Computed values

r2SCAN+rVV10 gives Sc-substituted m-phase Hf0.5Zr0.5O2 (P21/c) with a Sc cation fraction of 12.5% and a compensating O-vacancy fraction of 3.12% (film constrained in plane to the (001) net of the polar phase, biaxially strained by -2%, own lowest-energy orientation, alloy modeled by one Hf14Zr14Sc4O62 SQS) a density (ρ) of 7.655 g/cc and an effective polar optical phonon frequency of 369 cm⁻¹.

HSE06 predicts that Sn-doped polar orthorhombic ZrO2 (Pca2₁) with Sn on 18.8% of cation sites (stress-free, one Zr26Sn6O64 SQS, monodomain, 1 = long axis, 3 = polarization direction with fluorite as the nonpolar reference) (remark: not checked against measurements; uncertain, as one strain is very soft) has a d33 of -7.2 pm/V, a d31 of -31.5 pm/V, a d32 of 0.5 pm/V, a d15 of -19.0 pm/V and a d24 of 4.2 pm/V.

r²SCAN predicts that an In atom (bonded to 6 O; to 5 O without the defect; 2.87 Å from the defect) at interstitial H (charge -1; as a hydroxyl; nearest metals Zn at 2.4 Å, In at 2.5 Å, Zn at 2.7 Å, Zn at 2.7 Å and In at 2.9 Å) in amorphous In-Ga-Zn-O (In:Ga:Zn = 2:1:2) (remark: not checked against measurements; a learned potential made the glass; metals trap two of the electrons, and in HSE06 such forms are almost never as stable as charge +1; includes a lasting rearrangement of the glass; without the cell's charged background, about 0.2 eV higher per unit of positive charge; with the core hole its sign may differ) has an initial-state In 1s core-level shift (CLS) from the mean In binding energy in the defect-free film of 0.04 eV and an initial-state In 1s core-level shift (CLS) from the same atom's binding energy in the pristine structure of 0.19 eV.

r2SCAN+rVV10 gives the reaction F* + SiMe3(NMe2) → NMe2* + SiMe3F (SiMe3(NMe2) = (dimethylamino)trimethylsilane) on amorphous SiO2 with 4.1 F per nm² (1.45 nm² cell) (remark: this method missed its lab check on barriers; one patch of a glass that a learned potential made; the slab has a lower form) a transition-state energy relative to the adsorbed state of 1.10 eV and a transition-state energy relative to the separated reactants of 0.44 eV.

r²SCAN gives an O atom (bonded to 1 In, 1 Ga and 2 Zn at 1.88 to 2.23 Å) in amorphous In-Ga-Zn-O (In:Ga:Zn = 2:1:1) (melt-quench model no. 5, without defects) (remark: such values missed their lab check; a learned potential made the glass; the sign means little, as η is near 1) a ¹⁷O QCC (C_Q) of 1.24 MHz and an electric field gradient asymmetry parameter of 0.92.

B2GP-PLYP-D3(BJ)//ωB97X-D3(BJ) gives the dissociation of C2F5CH2OH into CF3CF2CH2O and H in the gas phase (parent molecule: 2,2,3,3,3-pentafluoro-1-propanol) (remark: not checked against measurements) a bond dissociation energy at 0 K of 4.45 eV.

ωB97M-V//r2SCAN+rVV10 predicts that atomic nitrogen on bare m-HfO2(-111) (adsorbate surface density 0.76 × 10¹⁸ m⁻²) (remark: not checked against measurements; a bond of the surface opens) has an adsorption energy, defined as E(adsorbate/surface) − E(surface) − E(free adsorbate) of -1.81 eV and an adsorption energy per half N2 molecule consumed, free N2 as reference of 3.19 eV.

HSE06 predicts that a substitutional rhenium impurity at the indium site (Re_In) in indium(III) phosphide (InP) (remark: spin-orbit coupling matters here, and is left out; less sure for a partly filled d or f shell) has a transition level ε(+/0) measured from the VBM of 0.52 eV and a transition level ε(+/0) measured down from the CBM of 0.90 eV.

r2SCAN+rVV10 on rescaled r2SCAN geometries predicts that B bound to the Al vacancy in copper dialuminide (CuAl2) [I4/mcm, no. 140] (remark: not checked against measurements) has a log₁₀ cv for 50% B trapping at 100 °C (cv in vacancies per host atom) of -8.5, a log₁₀ cv for 50% B trapping at 400 °C (cv in vacancies per host atom) of -4.8 and a log₁₀ cv for 50% B trapping at 800 °C (cv in vacancies per host atom) of -3.1.

r²SCAN gives the Pd3Si-terminated Fe2P-type Pd2Si(0001) / 4 atomic planes of hcp Ru(0001) / Pd3Si-terminated Fe2P-type Pd2Si(0001) junction (layers given from bottom to top, coincidence supercell of 3:19:3 surface cells, strain ≤ 3.3%, close-packed directions rotated by 3° then 3° from one crystal to the next, both leads in the same orientation) (remark: an idealized interface; a lower structure may exist) an interlayer spacing (between the lower Pd2Si and the Ru) of 2.32 Å, a Si–Ru distance of closest approach between the Ru interlayer and the Pd2Si beneath it of 2.37 angstrom and a Pd–Ru distance of closest approach between the Ru interlayer and the Pd2Si beneath it of 2.67 angstrom.

PBEsol on rescaled r2SCAN geometries predicts that a free-standing 0.94 nm thick (110) film of Rh [Fm-3m] (7 atomic layers, 300 K, current along [001]) (remark: not checked against measurements; functionals differ widely on its moments) has a width-normalized ballistic conductance of 19.1 G₀/nm, an area-normalized ballistic conductance of 1.58 ×10¹⁵ S/m², a specific ballistic conductance (G/A) divided by its bulk value of 0.661 and a σ/σ_bulk (same constant τ) of 0.396.

LC-ωPBE-D3(BJ)/SMD//B3LYP-D4 with no outer waters and a literature proton hydration energy predicts that the acid dissociation [HfF2(OH)2(H2O)2] ⇌ [HfF2(OH)3(H2O)]⁻ + H⁺ in water (remark: the same calculation in ωB97M-V/SMD missed its lab check; the method's mean absolute error on like measurements is 4.1 log units) has an acid dissociation exponent at 25 °C of 8.9.

r2SCAN+rVV10 gives the reaction O-H* + MoCl5 → O-MoCl4* + HCl at a full inhibitor layer of methanethiol (bound by MeSH + OH* → CH3S* + H2O; 4.5 per nm²), less one molecule per cell, on a-Al2O3 with an OH site density of 7.2 sites/nm² (simulation cell cross-section 1.11 nm²) (remark: an unconfirmed saddle; one patch of a glass that a learned potential made; the slab has a lower form) a dTS(H–Cl), reacting atoms of 1.48 angstrom, a dTS(Mo–O), reacting atoms of 1.92 angstrom, a dTS(O–H), reacting atoms of 1.29 angstrom and a dTS(Mo–Cl), reacting atoms of 2.90 angstrom.

ωB97X-D3(BJ) predicts that the gas-phase reaction Al(CH3CH(CH3)O)(CH3)2 + Si(OH)2(OSiH3)2 → Al(OSi(OH)(OSiH3)2)(CH3)2 + CH3CH(CH3)OH (second reactant: a molecular model of a geminal silanol; surface modeled: silica) has a newly formed H–O bond distance in product 2 of 0.96 angstrom and a Mayer bond index for the H-O bond formed in the second product of 0.98.

rev-vdW-DF2 predicts that Ti(cyclo[CCHCHCHCH])(N(CH3)2)3 adsorbed on Al-terminated Al3Ti(110) has a net Bader charge of the adsorbate of -1.50 e, a ΔΦ (after minus before adsorption) at one adsorbate per 1.87 nm² of -0.75 eV and a highest adsorbate normal-mode frequency (harmonic approximation) of 3130 cm⁻¹.

ωB97M-V//r2SCAN+rVV10 gives an inhibitor layer of phenol (bound by phenol → C6H5O* + H*, opening a bond of the surface) on amorphous Si3N4 with surface densities of 4.3 NH2 and 4.3 NH per nm² (simulation cell cross-section 1.16 nm²) (remark: r2SCAN+rVV10 missed its lab check on layers' densities and losses; one patch of a glass that a learned potential made; sensitive to the site; the slab has a lower form) a differential reaction energy per molecule between coverages of 0 and 0.9 nm⁻² of -1.92 eV, a differential reaction energy per molecule between coverages of 0.9 and 1.7 nm⁻² of -1.88 eV and a differential reaction energy per molecule between coverages of 1.7 and 2.6 nm⁻² of -1.23 eV.

BEEF-vdW on rev-vdW-DF2 geometries predicts that an ordered monolayer of the thiol C6H6S (R-SH → RS* + ½ H2, R = phenyl) on clean tantalum (110) surface (areal density 5.21 nm⁻², 2-molecule supercell) (remark: this kind of calculation missed its lab check; such changes were mostly too negative) has a work-function modification Δϕ due to the coating of -2.12 eV.

harmonic transition-state theory on r2SCAN+rVV10//rev-vdW-DF2 predicts that the surface reaction cyclo[C(C(C)(CH3))CHCC(CH2)CHCH](a) → cyclo[C(C(C)(CH3))CCC(CH2)CHCH](a) + H(a) on the Ru(0001) facet (remark: the same calculation in rev-vdW-DF2 missed its lab check on barriers) has a log10 kf(200 °C) in s⁻¹ of 3.8, a log10 kf(300 °C) in s⁻¹ of 5.6, a log10 kf(400 °C) in s⁻¹ of 6.8 and a lg(k_rev/s⁻¹) at 300 °C, site-normalised, unit coverages of 7.2.

B2GP-PLYP-D3(BJ)//ωB97X-D3(BJ) gives the gas-phase dissociation CoMe(CO)4 → Co(CO)4 + CH3 (remark: not checked against measurements; the double hybrid and the other functionals disagree; spin-contaminated) a bond dissociation energy at 0 K of 2.89 eV.

r2SCAN+rVV10 gives the reaction Si-O + H2O → Si-OH + H-O of one molecule with one Si-O bond in carbon-doped oxide (SiCOH) with one CH3 for every three Si (amorphous Si30C10O55H30 model) (for one representative 1.62 Å Si–O bond, attacked Si coordinated by 4 O, leaving O by 2 Si, Si–O–Si angle 132°) (remark: this method missed its lab check on reaction energies; the glass is a bond-switching model) a reaction energy relative to the gas-phase molecule and the pristine glass (negative = exothermic) of 0.10 eV.

r2SCAN-D4//ωB97X-D3(BJ) predicts that the gas-phase dissociative electron attachment e⁻ + FeCp(OH) → Fe(OH)⁻ + Cp (remark: not checked against measurements) has a 0 K thermochemical threshold energy of 2.41 eV.

LAK on r2SCAN geometries gives β-Ga2O3 (C2/m) with Ge on 4.17% of the Ga sites (1.6×10²¹ cm⁻³) (periodic array of neutral dopants, site beside 4 O, at the undoped r2SCAN lattice, site symmetry m, no spin-orbit coupling) (remark: not checked against measurements; another form is close in energy, and other methods may prefer it) a number of free electrons donated by each dopant atom of 1.

ωB97M-V without VV10//ωB97X-D3(BJ) gives gaseous Si(OtBu)2 (name: bis(tert-butoxo)silicon) a μ_tot of 2.01 D.

PBEsol predicts that perovskite (SrTiO3)_4 containing 1 substitutional Ba at Sr positions ((001) film clamped to the lattice of SrVO3, space group Cmm2) (remark: not checked against measurements; for one orientation of the dopants) has a deformation energy vs. the unstressed lattice of 78.0 meV per formula unit, a mean in-plane stress (positive for tension) of -7.9 GPa and an applied in-plane strain ε∥ (biaxial, tensile > 0) of -2.74 %.